Sc4GaC2Bi [P-6m2], (11-20) surface, 5.0 Å film
functional: PET-OMat-S (machine-learned potential)
surface energy γ: 1.29 J/m2